Task: estimate the r2SCAN+rVV10 result for Ba2RhCuN (P4/mmm).
Answer: hyperbolic window width 0.00 eV and mean imaginary part of the interband dielectric function from 800 to 2500 nm 11

Task: estimate the r²SCAN result for Sc4TiCu5 (P4/mmm).
Answer: hyperbolic window width 0.00 eV and mean imaginary part of the interband dielectric function from 800 to 2500 nm 26

Q: What does r²SCAN give for NiCuSb2 (P-3m1)?
A: The hyperbolic window width is 0.00 eV and the mean imaginary part of the interband dielectric function from 800 to 2500 nm is 43.

Task: estimate the r²SCAN result for ScAg2Au (Pmmn).
Answer: hyperbolic window width 0.00 eV and mean imaginary part of the interband dielectric function from 800 to 2500 nm 30

Task: estimate the r²SCAN result for AcAg2 (P6/mmm).
Answer: hyperbolic window width 0.00 eV and mean imaginary part of the interband dielectric function from 800 to 2500 nm 39

Task: estimate the r²SCAN result for Ba3Pt8Cu (R3m).
Answer: hyperbolic window width 0.00 eV and mean imaginary part of the interband dielectric function from 800 to 2500 nm 25

Task: estimate the r²SCAN result for Sc2Ni4GaSi3 (P-4m2).
Answer: hyperbolic window width 0.00 eV and mean imaginary part of the interband dielectric function from 800 to 2500 nm 29

Q: What does r²SCAN give for YAgGa (C2/m)?
A: The hyperbolic window width is 0.00 eV and the mean imaginary part of the interband dielectric function from 800 to 2500 nm is 35.

Task: estimate the r²SCAN result for Re2C (P63/mmc).
Answer: hyperbolic window width 0.00 eV and mean imaginary part of the interband dielectric function from 800 to 2500 nm 8.1

Q: What does r²SCAN give for Mg2Ni2AgZn5 (P4/mbm)?
A: The hyperbolic window width is 0.00 eV and the mean imaginary part of the interband dielectric function from 800 to 2500 nm is 52.

Task: estimate the r²SCAN result for SrNiZn2Ga (Imm2).
Answer: hyperbolic window width 0.00 eV and mean imaginary part of the interband dielectric function from 800 to 2500 nm 32

Q: What does r²SCAN give for Sc4Rh2Ga (R-3m)?
A: The hyperbolic window width is 0.00 eV and the mean imaginary part of the interband dielectric function from 800 to 2500 nm is 35.

Task: estimate the r²SCAN result for Ca2Rh2GaSn3 (Cm).
Answer: hyperbolic window width 0.00 eV and mean imaginary part of the interband dielectric function from 800 to 2500 nm 28

Q: What does r²SCAN give for Sr2Au5Zn5 (Pmmm)?
A: The hyperbolic window width is 0.00 eV and the mean imaginary part of the interband dielectric function from 800 to 2500 nm is 33.

Q: What does r²SCAN give for Hf4Ir3Cu (I4/mmm)?
A: The hyperbolic window width is 0.00 eV and the mean imaginary part of the interband dielectric function from 800 to 2500 nm is 40.

Task: estimate the r²SCAN result for Ni2IrZn8 (Cmmm).
Answer: hyperbolic window width 0.00 eV and mean imaginary part of the interband dielectric function from 800 to 2500 nm 38

Q: What does r²SCAN give for Ca3Au2Al7 (R-3m)?
A: The hyperbolic window width is 0.00 eV and the mean imaginary part of the interband dielectric function from 800 to 2500 nm is 40.

Task: estimate the r²SCAN result for Ni2PdZn4 (I4/mmm).
Answer: hyperbolic window width 0.00 eV and mean imaginary part of the interband dielectric function from 800 to 2500 nm 49

Q: What does r²SCAN give for MgRh3Al2 (P-3m1)?
A: The hyperbolic window width is 0.00 eV and the mean imaginary part of the interband dielectric function from 800 to 2500 nm is 19.

Task: estimate the r²SCAN result for HfRh5Zn4 (P4/mmm).
Answer: hyperbolic window width 0.00 eV and mean imaginary part of the interband dielectric function from 800 to 2500 nm 28

Q: What does r²SCAN give for Ni2Rh5Pt (I4/mmm)?
A: The hyperbolic window width is 0.00 eV and the mean imaginary part of the interband dielectric function from 800 to 2500 nm is 71.

Q: What does r²SCAN give for Mg4Zn (I4/m)?
A: The hyperbolic window width is 0.00 eV and the mean imaginary part of the interband dielectric function from 800 to 2500 nm is 72.

Task: estimate the r²SCAN result for Sc2MgGa2 (P4/mbm).
Answer: hyperbolic window width 0.00 eV and mean imaginary part of the interband dielectric function from 800 to 2500 nm 34

Task: estimate the r²SCAN result for Pd8Al2S (C2/m).
Answer: hyperbolic window width 0.00 eV and mean imaginary part of the interband dielectric function from 800 to 2500 nm 34